First-principles data

formula & space group & case & method & remark & result \\
\hline
KZnB3O6 & P-1 & neutral O vacancy (site 6 of 6), 44-atom cell & HSE06 hybrid DFT & - & calculated largest energy gap near the Fermi level 5.002 eV; calculated energy gap between occupied and unoccupied states 5.002 eV \\
AsC$_{2}$SnTa$_{4}$(11$\bar{2}$0) surface & #187 & slab thickness = 8.1 Å & HISS & doubtful: it includes the strain energy of another functional's geometry & specific surface energy 2.4 J/m² \\
Al$_{7}$Ta$_{6}$(10$\bar{1}$1) surface & #166 & slab thickness = 8.7 Å & r2SCAN meta-GGA & - & specific surface energy 2.2 J/m² \\
CuSbSe & #198 & - & TM & - & mean density of states in a window of roughly ±0.4 eV centred on E$_{F}$ 0.493 states/eV per atom \\
GaInMo$_{2}$O$_{8}$ & #5 & - & SCAN+rVV10 & - & highest spin moment of any atom 0.862 μ_B \\
CoMoNi$_{2}$Si$_{5}$ & #119 & - & HSE03 & - & mean density of states in a window of roughly ±0.4 eV centred on E$_{F}$ 0.315 states/eV per atom \\
B$_{4}$Mo$_{2}$Zr & #12 & substitutional tungsten on the molybdenum site (WMo), 1 out of 10 & r2SCAN meta-GGA & - & mean density of states in a window of roughly ±0.4 eV centred on E$_{F}$ 0.338 states/eV per atom \\
SrRh2Sn2 & Cmme & Bi substituting for Sn (5-fold site), 1 in 12 & HSE06 hybrid DFT & - & substitution energy 0.6 eV \\
P$_{2}$PdS$_{6}$ & #5 & - & rVV10 & - & atomic volume 21 Å^3/atom \\
CoIn$_{2}$(100) surface & #70 & slab thickness = 7.7 Å & HSE06 hybrid DFT & - & calculated electronic band gap 0.0 eV \\
Cu$_{2}$GeTe$_{4}$Zn & #82 & substitutional cobalt on the germanium site (CoGe), 1 out of 4 & r2SCAN meta-GGA & - & unit-cell edge length a 5.998 Å; c lattice constant 11.94 Å; average bond length at the dopant site (4 nearest neighbors) 2.548 Å; volume change per atom -1.245 % \\
OSc$_{6}$Sn$_{2}$ & - & (0001) surface slab, thickness ≈ 10 Å, indices referred to the ordered cell, Y substituted for the outermost Sc & DFT (PBEsol) & - & mean density of states in a window of roughly ±0.2 eV centred on E$_{F}$ 1.302 states/eV per atom \\
Mg$_{2}$P$_{4}$SiSn & #82 & - & N12-SX & - & calculated electronic band gap 2.5 eV \\
AgAlCdTe$_{3}$(010) surface & #8 & slab thickness = 11.1 Å & DFT (PBEsol) & - & ionization potential 5.2 eV \\
BrCa$_{2}$N(11$\bar{2}$0) surface & #166 & slab thickness = 5.5 Å & HSE06@PBE & - & calculated electronic band gap 1.4 eV \\
Mo$_{6}$NbTa & #123 & neutral niobium on the tantalum site (NbTa), 32-atom simulation cell & mBEEF & - & mean density of states in a window of roughly ±0.4 eV centred on E$_{F}$ 0.519 states/eV per atom \\